According to PBEsol at r²SCAN's lattice, the O self-interstitial in c-indium sesquioxide (charge +2, C1 symmetry) has a mean distance from O to 2 O neighbours (for the defect's O) of 1.442 Å.
At the PBEsol at r²SCAN's lattice level, interstitial O in monoclinic HfO2 [P21/c] (charge +2, C1 symmetry) shows a mean distance from O to 2 O neighbours (for the defect's O) of 1.491 Å.